Calculated properties

Compound  Space group  System  Functional  Calculated lowest direct bandgap [eV]
(0 0 1)-oriented Ti$_{2}$HfGeO$_{8}$ surface  Immm  9.8 Å slab  HISS  3.860
(0 1 0)-oriented ordered Hg$_{0.5}$Zn$_{0.5}$S surface  Pna2$_{1}$  15.9 Å slab  EV93  1.618